Within harmonic transition-state theory on RPBE//rev-vdW-DF2, the reaction Ru(C6H6)(tmm)* + O* → Ru(CH2C(CH)CH2)(C6H6)* + OH* on Ru(0001) (tmm: trimethylenemethane) is found to have a log10(kf/s⁻¹) at 200 °C, per site at unit coverages of 0.1, a log10(kf/s⁻¹) at 300 °C, per site at unit coverages of 2.2, a log10(kf/s⁻¹) at 400 °C, per site at unit coverages of 3.7 and a log10 of the site-normalized backward rate constant in s⁻¹ at unit coverages, 300 °C of -10.2.
SiOC(CH3)(CHC(CH3)(O))* → acac* + Si* on the Mo(111) surface (acac: acetylacetonate) was studied in harmonic transition-state theory on rev-vdW-DF2 (remark: this method missed its lab check on barriers; the barrier may be too low, as DFT didn't follow the whole path), where its log₁₀ of the forward rate constant kf (s⁻¹) at 200 °C equals 8.4, its log₁₀ of the forward rate constant kf (s⁻¹) at 300 °C equals 9.3, its log₁₀ of the forward rate constant kf (s⁻¹) at 400 °C equals 9.9 and its log10 of the site-normalized backward rate constant in s⁻¹ at unit coverages, 300 °C equals 2.6.